crystal & space group & functional & calculated band gap [eV] \\
\hline
potassium tetraborate & P$\bar{1}$ & PBE0 & 7.29 \\